Simulation summary

beta-gallium sesquioxide, substitutional Gd impurity at the Ga site (Gd$_\text{Ga}$), octahedral Ga site, neutral, 1e20 defects/cm³; PBEsol (partly with r2SCAN force constants) + T-matrix and Boltzmann transport (remark: the same calculation in r2SCAN missed its lab check; the longest shear waves are probably too slow); mean phonon-defect scattering rate from the mass change alone (1 THz) 0.17 ns⁻¹